DFT results

Crystal & Symmetry & Case & Theory & Remark & Result \\
\hline
Fe2 Ni3 Pt4 & C2/m & - & r2SCAN & - & unit-cell edge length a 8.216 Å; b 3.803 Å; unit cell dimension c 7.914 Å \\
Ga5 Hf1 Sc2 & I4mm & neutral vacant Sc site, 64-atom cell, from the pure elements & PBEsol & doubtful & formation energy E$_{f}$ 2.40 eV \\